F-covered monoclinic HfO2(-111), 18.3 F atoms/nm², top Hf atom (originally bonded to 6 F; already out on the surface, 6.3 Å from its lattice site) carrying 3 CH3COO (the surface has 3 F fewer), reconstructed surface, 1.31 nm² cell by r2SCAN+rVV10 (remark: includes a rearrangement of the surface; the surface has many rebuilt forms, and lower ones may exist; the surface is metastable, as it has a lower form) → Bader charge of the Hf atom 2.85 e, total Bader charge of the ligands -1.91 e, outward displacement of the Hf atom -0.04 Å, length of the Hf atom's shortest bond to the surface 2.05 Å, number of the Hf atom's remaining bonds to the surface 2